{"formula": "ordered GeSe0.75S0.25", "sg": "#2", "xc": "r2SCAN+rVV10", "exfoliation energy [meV/Å²]": 29.6, "exfoliation energy [meV/atom]": 125, "layer ionisation energy [eV]": 5.09, "layer electron affinity [eV]": 3.39}
{"formula": "Cu2GaO4Sc", "sg": "#164", "case": "F_{O} defect, site 2d at 1/3 2/3 0.09, in the growth that favours it most", "xc": "r2SCAN with HSE06 band edges", "formation energy with Fermi level at valence band top (charge +1) [eV]": 0.48, "formation energy with Fermi level at valence band top (charge 0) [eV]": 2.94}